Simulation summary

* Pt4Pd2GeSi2 [Immm, no. 71], +1.5% uniaxial strain along [010]: DFT-r2SCAN maximum first-shell Ge–neighbour separation r_max 2.561 Å, strain averaged over the two transverse directions -0.611 %
* HfGeZr2O8 [P1, no. 1], +0.75% uniaxial strain along [100]: DFT-PBE maximum first-shell Ge–neighbour separation r_max 1.935 Å, strain averaged over the two transverse directions -0.183 %
* ordered Si0.5Ge0.5 [Cc, no. 9], -2% biaxial strain in the (010) plane: DFT-PBEsol maximum first-shell Ge–neighbour separation r_max 2.444 Å, perpendicular strain ε_⊥ along the (010) normal 1.103 %
* ordered Ge0.5Si0.5O2 [P21, no. 4], +1% uniaxial strain along [100]: DFT-r2SCAN maximum first-shell Ge–neighbour separation r_max 1.738 Å, strain averaged over the two transverse directions 0.079 %
* VTi3Si2Ge2 [Pm, no. 6], +1.2% biaxial strain in the (010) plane: DFT-r2SCAN maximum first-shell Ge–neighbour separation r_max 2.988 Å, perpendicular strain ε_⊥ along the (010) normal -0.942 %
* GeSi2N4 [Pm, no. 6], +0.8% uniaxial strain along [001]: DFT-PBEsol maximum first-shell Ge–neighbour separation r_max 1.841 Å, strain averaged over the two transverse directions -0.239 %
* ordered GeS0.25Se0.75 [Pm, no. 6], at 6 GPa: rev-vdW-DF2 maximum first-shell Ge–neighbour separation r_max 2.575 Å, relative volume change -12.61 %
* ordered Ge0.5Si2.5N4 [Pm, no. 6], -1.5% uniaxial strain along [001]: DFT-PBE maximum first-shell Ge–neighbour separation r_max 1.845 Å, strain averaged over the two transverse directions 0.418 %
* ordered Ge1.5Si1.5N4 [Pm, no. 6], -0.75% biaxial strain in the (100) plane: DFT-PBEsol maximum first-shell Ge–neighbour separation r_max 1.864 Å, perpendicular strain ε_⊥ along the (100) normal 0.595 %
* Si2GeO6 [C2], +0.8% biaxial strain in the (001) plane: DFT-r2SCAN maximum first-shell Ge–neighbour separation r_max 1.738 Å, perpendicular strain ε_⊥ along the (001) normal -0.288 %
* Cu6SnGe [Pmm2]: DFT-PBE maximum first-shell Ge–neighbour separation r_max 2.773 Å
* Ni2Ge [Pnma, no. 62]: DFT-PBE maximum first-shell Ge–neighbour separation r_max 2.818 Å